HLE17 run on CdGdPd2 (Fm-3m) finished: DOS near EF (about ±0.4 eV) = 1.466 states/eV per atom, spin polarisation near the Fermi level = -66.98 %, largest local spin magnetic moment μ_spin = 6.516 μ_B
DFT-PBEsol run on tetragonal AuCu2AlS4 (I-42m), Zn_Al defect, substituted fraction x = 1/4 finished: substitution energy = 1.5 eV